compound, space group, system, method, remark, result
InScPt2Ga2, P-3m1, -, SCAN, -, average DOS within approximately ±0.2 eV of the Fermi level 0.390 states/eV per atom
La4Ir3Si, Pmm2, at 3 gigapascals, r2SCAN, -, average DOS within approximately ±0.2 eV of the Fermi level 0.559 states/eV per atom
La6In2C, Fm-3m, at 3 gigapascals, r2SCAN, -, average DOS within approximately ±0.2 eV of the Fermi level 0.931 states/eV per atom
Sc3Sb2Te, P-3m1, constrained to the Y3Sb2Te lattice, TPSS, -, average DOS within approximately ±0.2 eV of the Fermi level 0.460 states/eV per atom
Nb6MoRu, I4/mmm, "[110], [001] shear strain component = +1.2%", r2SCAN, -, average DOS within approximately ±0.2 eV of the Fermi level 0.619 states/eV per atom; E(ε) − E(0) 0.449 meV/atom; shearing stress (τ) 0.773 GPa
CaNiSb2, P4/nmm, -, PBEsol+SOC, -, average DOS within approximately ±0.2 eV of the Fermi level 0.504 states/eV per atom
ordered ZnGa0.5Al0.5, C2/m, "(001) biaxial strain, ε = -1.2%", LDA, "doubtful: the k-mesh, or the interpolation on it, may be too coarse", average DOS within approximately ±0.2 eV of the Fermi level 0.274 states/eV per atom; mean Fermi velocity ⟨vF⟩ 14.21 10⁵ m/s
Ni3S, C2/m, at 10 gigapascals, PBEsol, -, average DOS within approximately ±0.2 eV of the Fermi level 0.882 states/eV per atom